{"formula": "amorphous HfO2 with 6.7 OH per nm², then modified (added HCl: 3.3 per nm²)", "case": "recoil ejection of HfCl(OH2) from the surface, kick along the outward normal to the group fragment of 1 Hf, 1 Cl, 1 O and 2 H as a whole, which has 5 Hf-O bonds to the surface and whose Hf lies 2.37 Å below the highest atom, 1.19 nm² cell at 0 K, one trajectory after a recoil of 11.6 eV", "xc": "r2SCAN molecular dynamics", "remark": "may be off, as the trajectory didn't conserve energy well; a learned potential made the glass", "angle between the HfCl(OH)3 velocity and the surface normal at the moment of escape [degrees]": 27, "lateral KE of the ejected HfCl(OH)3 as it comes clear [eV]": 0.15, "internal kinetic energy E_kin,int of HfCl(OH)3 on clearing the surface [eV]": 0.26, "kinetic energy Ek of the slab as the HfCl(OH)3 comes free of the surface [eV]": 3.07, "displacement of the most displaced slab atom as the departing HfCl(OH)3 clears the surface [Å]": 3.76}